Simulation summary

Formula	Symmetry	Case	Method	Remark	Result
RhSi	Pnma	P on Rh's site	GGA-PBEsol	not checked against measurements	formation energy relative to the most stable P site in the extreme Rh-rich limit, where a native defect has zero formation energy 6.40 eV; formation energy relative to the most stable P site in the extreme Si-rich limit, where a native defect has zero formation energy 0.37 eV; formation energy relative to the most stable P site, at the midpoint of the chemical potential range 3.38 eV
TiSi$_2$	Cmcm	P$_{\mathrm{Si}}$ defect, 4c Si position, closest atom Si at 2.51 Å	RPBE	not checked against measurements	formation energy relative to the most stable P site in the extreme Ti-rich limit, where a native defect has zero formation energy 0.14 eV; formation energy relative to the most stable P site in the extreme Si-rich limit, where a native defect has zero formation energy 0.14 eV; formation energy relative to the most stable P site, at the midpoint of the chemical potential range 0.14 eV
ZrSi$_2$	Cmcm	off-center P on the Zr site	RPBE	not checked against measurements	formation energy relative to the most stable P site in the extreme Zr-rich limit, where a native defect has zero formation energy 4.42 eV; formation energy relative to the most stable P site in the extreme Si-rich limit, where a native defect has zero formation energy 0.00 eV; formation energy relative to the most stable P site, at the midpoint of the chemical potential range 2.21 eV
PtSi	Pnma	P$_{\mathrm{i}}$ defect	GGA-PBEsol	not checked against measurements; the crystal distorts easily, so it may depend on the cell	formation energy relative to the most stable P site in the extreme Pt-rich limit, where a native defect has zero formation energy 3.41 eV; formation energy relative to the most stable P site in the extreme Si-rich limit, where a native defect has zero formation energy 2.69 eV; formation energy relative to the most stable P site, at the midpoint of the chemical potential range 2.93 eV
NiAl	Pm-3m	P$_{\mathrm{Ni}}$ defect	GGA-PBEsol	not checked against measurements	formation energy relative to the most stable P site in the extreme Ni-rich limit, where a native defect has zero formation energy 2.27 eV; formation energy relative to the most stable P site in the extreme Al-rich limit, where a native defect has zero formation energy 0.28 eV; formation energy relative to the most stable P site, at the midpoint of the chemical potential range 1.27 eV
Al$_3$Sc	Pm-3m	off-center P on the Sc site	r²SCAN	not checked against measurements	formation energy relative to the most stable P site in the extreme Al-rich limit, where a native defect has zero formation energy 0.03 eV; formation energy relative to the most stable P site in the extreme Sc-rich limit, where a native defect has zero formation energy 3.49 eV; formation energy relative to the most stable P site, at the midpoint of the chemical potential range 1.76 eV
NbSi$_2$	P6$_2$22	P$_{\mathrm{Si}}$ defect	r²SCAN	not checked against measurements	formation energy relative to the most stable P site in the extreme Nb-rich limit, where a native defect has zero formation energy 0.00 eV; formation energy relative to the most stable P site in the extreme Si-rich limit, where a native defect has zero formation energy 0.00 eV; formation energy relative to the most stable P site, at the midpoint of the chemical potential range 0.00 eV
WSi$_2$	I4/mmm	off-center P on the W site	RPBE	not checked against measurements	formation energy relative to the most stable P site in the extreme W-rich limit, where a native defect has zero formation energy 7.79 eV; formation energy relative to the most stable P site in the extreme Si-rich limit, where a native defect has zero formation energy 0.51 eV; formation energy relative to the most stable P site, at the midpoint of the chemical potential range 4.15 eV
Mo	Im-3m	interstitial P	GGA-PBEsol	not checked against measurements; may not be converged with the cell's size	formation energy relative to the most stable P site 3.99 eV